Computed values

Compound, Space group, Functional, Result
CoNi3Ga4Ge4, I-42m, LDA, density of states within about 0.4 eV of the Fermi level 0.500 states/eV per atom
Zr3Ir2In3, "P-62m, No. 189", r2SCAN, density of states within about 0.2 eV of the Fermi level 0.321 states/eV per atom
In3Al2PAs4, R3m, r2SCAN, lowest optical phonon at the zone centre (negative if imaginary) 36.07 cm⁻¹
Sc3AgIn2, P4/mmm, r2SCAN, computed band gap 0.00 eV